Relaxed structures from a DFT study of these cases, among others:
- the reaction 1/2 F2(g) → F(surface) on monolayer MoS2, after adsorbing 1.4 F per nm²
- the reaction F(g) → F(surface) on monolayer MoS2, after adsorbing 1.4 F per nm²
- the reaction HF(g) → F(surface) + 1/2 H2(g) on monolayer MoS2, after adsorbing 1.4 F per nm²
- the removal of one surface atom as SF2(g) on monolayer MoS2, after adsorbing 1.4 F per nm²
- the removal of one surface atom as S(g) on monolayer MoS2
- the reaction 1/2 F2(g) → F(surface) on monolayer MoS2, after adsorbing 2.9 F per nm²
- the reaction F(g) → F(surface) on monolayer MoS2, after adsorbing 2.9 F per nm²
- the reaction HF(g) → F(surface) + 1/2 H2(g) on monolayer MoS2, after adsorbing 2.9 F per nm²

They can include metastable forms and reference structures, such as a clean host or a free molecule. Learned potentials proposed many of the starting structures, and made any amorphous part.

The surface at one coverage (2 F, 16 Mo and 32 S atoms), relaxed in r2SCAN+rVV10 with the first 16 atoms held:
50
Lattice="12.6927 0 0 -6.3464 10.9922 0 0 0 23" pbc="T T F"
S 1.587 0.916 2
S 4.761 0.918 2.008
S 7.933 0.918 2.01
S 11.105 0.917 2.008
S -0.001 3.667 2.007
S 3.173 3.667 2.008
S 6.347 3.666 2.01
S 9.519 3.666 2.01
S -1.586 6.415 2.01
S 1.587 6.414 2.009
S 4.76 6.414 2.01
S 7.933 6.414 2.01
S -3.172 9.161 2.008
S 0.001 9.162 2.009
S 3.172 9.161 2.009
S 6.346 9.16 2.008
Mo 0.005 1.822 3.549
Mo 3.173 1.833 3.56
Mo 6.346 1.835 3.565
Mo 9.518 1.835 3.565
Mo -1.576 4.569 3.589
Mo 1.593 4.577 3.562
Mo 4.761 4.581 3.564
Mo 7.931 4.583 3.566
Mo -3.188 7.341 3.555
Mo 0.015 7.329 3.592
Mo 3.183 7.331 3.555
Mo 6.344 7.329 3.558
Mo -4.762 10.083 3.551
Mo -1.588 10.081 3.563
Mo 1.585 10.079 3.566
Mo 4.758 10.078 3.562
S 1.587 0.914 5.112
S 4.758 0.92 5.119
S 7.932 0.919 5.12
S 11.109 0.915 5.116
S 0.024 3.614 5.1
S 3.177 3.662 5.119
S 6.345 3.666 5.122
S 9.512 3.656 5.128
S -1.559 6.404 5.147
S 1.637 6.415 5.105
S 4.764 6.415 5.117
S 7.914 6.419 5.109
S -3.191 9.185 5.103
S 0.002 9.176 5.128
S 3.177 9.162 5.119
S 6.347 9.164 5.113
F -0.586 5.801 6.44
F -2.378 6.948 6.5

A gas (2 F and 1 S atoms), relaxed in r2SCAN+rVV10:
3
pbc="F F F"
S 0.006 -0.011 -0.695
F 1.209 -0.022 0.359
F -1.215 0.033 0.336

The surface at one coverage (4 F, 16 Mo and 32 S atoms, net moment 2 μB), relaxed in r2SCAN+rVV10 with the first 16 atoms held:
52
Lattice="12.6927 0 0 -6.3464 10.9922 0 0 0 23" pbc="T T F"
S 1.587 0.916 2
S 4.761 0.918 2.008
S 7.933 0.918 2.01
S 11.105 0.917 2.008
S -0.001 3.667 2.007
S 3.173 3.667 2.008
S 6.347 3.666 2.01
S 9.519 3.666 2.01
S -1.586 6.415 2.01
S 1.587 6.414 2.009
S 4.76 6.414 2.01
S 7.933 6.414 2.01
S -3.172 9.161 2.008
S 0.001 9.162 2.009
S 3.172 9.161 2.009
S 6.346 9.16 2.008
Mo 6.349 1.839 3.548
Mo 9.524 1.841 3.549
Mo 3.216 7.367 3.516
Mo -1.573 10.045 3.549
Mo 4.76 10.035 3.524
Mo 0.002 1.829 3.567
Mo 3.17 1.832 3.563
Mo -1.583 4.578 3.558
Mo 1.59 4.594 3.571
Mo 4.759 4.581 3.571
Mo 7.933 4.584 3.566
Mo -3.182 7.326 3.564
Mo 6.347 7.328 3.563
Mo -0.026 7.366 3.558
Mo -4.763 10.078 3.565
F 3.391 9.034 4.767
S 7.969 0.827 5.079
S 1.588 0.914 5.122
S 4.778 0.907 5.089
S 11.091 0.874 5.094
S 0.003 3.67 5.122
S 3.171 3.668 5.125
S 6.349 3.663 5.114
S 9.532 3.672 5.103
S -1.594 6.404 5.112
S 4.752 6.431 5.106
S 7.928 6.414 5.128
S 1.621 6.484 5.09
S -0.004 9.127 5.078
S -3.178 9.158 5.117
S 6.331 9.159 5.112
F 2.799 10.224 7.213
Mo 8.193 0.803 7.46
F 8.192 2.663 7.481
S 6.234 0.291 7.932
F 9.179 0.983 9.024

The surface at one coverage (8 F, 16 Mo and 32 S atoms), relaxed in r2SCAN+rVV10 with the first 16 atoms held:
56
Lattice="12.6927 0 0 -6.3464 10.9922 0 0 0 23" pbc="T T F"
S 1.587 0.916 2
S 4.761 0.918 2.008
S 7.933 0.918 2.01
S 11.105 0.917 2.008
S -0.001 3.667 2.007
S 3.173 3.667 2.008
S 6.347 3.666 2.01
S 9.519 3.666 2.01
S -1.586 6.415 2.01
S 1.587 6.414 2.009
S 4.76 6.414 2.01
S 7.933 6.414 2.01
S -3.172 9.161 2.008
S 0.001 9.162 2.009
S 3.172 9.161 2.009
S 6.346 9.16 2.008
Mo -0.057 7.382 3.509
Mo 3.23 7.382 3.507
Mo -1.588 10.042 3.526
Mo 4.763 10.043 3.525
Mo -0.005 1.829 3.569
Mo 3.179 1.829 3.57
Mo 6.367 1.824 3.559
Mo 9.499 1.821 3.555
Mo -1.583 4.582 3.569
Mo 1.586 4.603 3.578
Mo 4.756 4.582 3.568
Mo 7.933 4.585 3.564
Mo -3.176 7.328 3.564
Mo 6.35 7.328 3.564
Mo -4.76 10.078 3.569
F -0.227 9.037 4.763
F 3.402 9.034 4.76
S 7.93 0.763 4.992
S 1.586 0.916 5.124
S 4.788 0.869 5.105
S 11.081 0.868 5.099
S 0.001 3.671 5.127
S 3.171 3.671 5.126
S 6.349 3.661 5.111
S 9.514 3.658 5.111
S -1.577 6.43 5.108
S 4.749 6.431 5.108
S 7.933 6.416 5.13
S 1.587 6.553 5.065
S -3.159 9.161 5.111
S 6.332 9.162 5.113
F 2.845 10.276 7.102
F 0.391 10.277 7.224
F 9.319 1.819 7.461
F 6.854 1.999 7.569
Mo 7.993 0.547 7.77
S 11.603 0.327 8.839
F 7.208 0.367 9.422
S 9.895 0.159 9.61
F 9.507 1.582 10.345

The surface at one coverage (8 F, 16 Mo and 32 S atoms, net moment 2 μB), relaxed in r2SCAN+rVV10 with the first 16 atoms held:
56
Lattice="12.6927 0 0 -6.3464 10.9922 0 0 0 23" pbc="T T F"
S 1.587 0.916 2
S 4.761 0.918 2.008
S 7.933 0.918 2.01
S 11.105 0.917 2.008
S -0.001 3.667 2.007
S 3.173 3.667 2.008
S 6.347 3.666 2.01
S 9.519 3.666 2.01
S -1.586 6.415 2.01
S 1.587 6.414 2.009
S 4.76 6.414 2.01
S 7.933 6.414 2.01
S -3.172 9.161 2.008
S 0.001 9.162 2.009
S 3.172 9.161 2.009
S 6.346 9.16 2.008
Mo -0.035 7.36 3.522
Mo 3.209 7.359 3.521
Mo -1.577 10.026 3.518
Mo 4.752 10.027 3.517
Mo -0.005 1.826 3.568
Mo 3.179 1.826 3.57
Mo 6.376 1.83 3.555
Mo 9.491 1.827 3.553
Mo -1.585 4.58 3.569
Mo 1.586 4.599 3.577
Mo 4.757 4.581 3.568
Mo 7.933 4.587 3.563
Mo -3.175 7.33 3.564
Mo 6.348 7.33 3.564
Mo -4.76 10.08 3.571
F -0.216 9.036 4.762
F 3.39 9.033 4.757
S 7.93 0.778 5.002
S 1.586 0.916 5.126
S 4.796 0.858 5.095
S 11.074 0.858 5.09
S -0.002 3.665 5.127
S 3.174 3.666 5.126
S 6.349 3.664 5.111
S 9.514 3.662 5.112
S -1.576 6.428 5.11
S 4.749 6.428 5.11
S 7.933 6.417 5.129
S 1.587 6.522 5.085
S -3.155 9.161 5.108
S 6.327 9.162 5.109
F 2.846 10.294 7.101
F 0.397 10.289 7.245
F 9.326 1.832 7.474
F 6.856 2.015 7.567
Mo 7.997 0.564 7.779
S 11.608 0.31 8.837
F 7.216 0.408 9.434
S 9.903 0.15 9.614
F 9.529 1.574 10.356

A gas (1 F and 2 S atoms, net moment 1 μB), relaxed in r2SCAN+rVV10:
3
pbc="F F F"
S -0.12 -0.082 -0.668
S 1.498 0.041 0.287
F -1.378 0.04 0.382

The surface at one coverage (12 F, 16 Mo and 32 S atoms, net moment 2 μB), relaxed in r2SCAN+rVV10 with the first 16 atoms held:
60
Lattice="12.6927 0 0 -6.3464 10.9922 0 0 0 23" pbc="T T F"
S 1.587 0.916 2
S 4.761 0.918 2.008
S 7.933 0.918 2.01
S 11.105 0.917 2.008
S -0.001 3.667 2.007
S 3.173 3.667 2.008
S 6.347 3.666 2.01
S 9.519 3.666 2.01
S -1.586 6.415 2.01
S 1.587 6.414 2.009
S 4.76 6.414 2.01
S 7.933 6.414 2.01
S -3.172 9.161 2.008
S 0.001 9.162 2.009
S 3.172 9.161 2.009
S 6.346 9.16 2.008
Mo 3.216 7.342 3.519
Mo -0.029 7.359 3.52
Mo -1.571 10.016 3.505
Mo 0.021 1.843 3.564
Mo 3.181 1.829 3.562
Mo 6.384 1.85 3.563
Mo 9.482 1.863 3.628
Mo -1.585 4.589 3.563
Mo 1.589 4.603 3.574
Mo 4.756 4.589 3.558
Mo 7.939 4.601 3.562
Mo -3.172 7.333 3.562
Mo 6.357 7.336 3.562
Mo 4.773 10.007 3.59
Mo -4.758 10.075 3.57
F 2.926 10.787 3.899
F -0.199 9.045 4.754
F 3.53 8.854 4.887
S 1.604 0.921 5.12
S 4.782 0.862 5.074
S 0.011 3.68 5.121
S 3.177 3.667 5.119
S 6.328 3.711 5.101
S 9.533 3.718 5.122
S -1.571 6.436 5.111
S 4.765 6.405 5.102
S 7.939 6.427 5.129
S 1.591 6.518 5.082
S -3.143 9.164 5.106
S 6.366 9.152 5.133
S 11.19 0.944 5.159
S 7.81 1.159 5.285
F 0.162 10.437 6.998
F 3.064 10.651 7.362
F 9.109 2.209 7.716
Mo 7.802 0.48 7.827
F 8.043 4.32 7.859
F 6.674 1.963 8.258
F 10.128 3.957 8.878
S 8.65 3.534 9.035
F -0.329 8.969 8.961
S 0.771 10.019 9.511
F 8.584 0.729 9.595
F 8.362 4.744 10.042

The surface at one coverage (16 F, 16 Mo and 32 S atoms, net moment 1.4 μB), relaxed in r2SCAN+rVV10 with the first 16 atoms held:
64
Lattice="12.6927 0 0 -6.3464 10.9922 0 0 0 23" pbc="T T F"
S 1.587 0.916 2
S 4.761 0.918 2.008
S 7.933 0.918 2.01
S 11.105 0.917 2.008
S -0.001 3.667 2.007
S 3.173 3.667 2.008
S 6.347 3.666 2.01
S 9.519 3.666 2.01
S -1.586 6.415 2.01
S 1.587 6.414 2.009
S 4.76 6.414 2.01
S 7.933 6.414 2.01
S -3.172 9.161 2.008
S 0.001 9.162 2.009
S 3.172 9.161 2.009
S 6.346 9.16 2.008
Mo -0.039 1.81 3.474
Mo 6.432 1.883 3.513
Mo -1.621 4.562 3.482
Mo 4.846 4.632 3.513
Mo -3.213 7.306 3.479
Mo 3.258 7.379 3.513
Mo -4.794 10.058 3.478
Mo 1.673 10.128 3.513
Mo 9.515 1.832 3.581
Mo 7.928 4.578 3.582
Mo 6.341 7.328 3.581
Mo 4.755 10.074 3.58
S 4.395 0.707 3.944
S 2.812 3.456 3.949
S 1.222 6.202 3.946
S -0.361 8.955 3.95
F 1.311 0.784 4.716
F -0.255 3.491 4.72
F -1.865 6.279 4.723
F -3.429 8.99 4.721
S 7.872 0.883 5.142
S 11.134 0.933 5.11
S 6.285 3.629 5.142
S 9.552 3.684 5.113
S 4.698 6.379 5.142
S 7.958 6.429 5.113
S 3.113 9.126 5.141
S 6.379 9.182 5.111
F -0.313 5.316 6.553
F -3.487 10.813 6.553
F 3.98 2.129 6.691
F 2.246 5.133 6.691
F 0.807 7.625 6.691
F -0.927 10.629 6.691
F 1.446 2.669 6.872
F -1.726 8.165 6.871
Mo 2.812 1.409 7.932
Mo 1.039 4.481 7.932
Mo -0.361 6.905 7.932
Mo -2.135 9.978 7.932
F 1.261 0.581 8.435
F -0.454 3.553 8.435
F -1.912 6.076 8.434
F -3.628 9.049 8.434
S 2.606 3.338 9.292
S -0.567 8.834 9.291
S 4.27 0.635 9.501
S 1.097 6.131 9.501
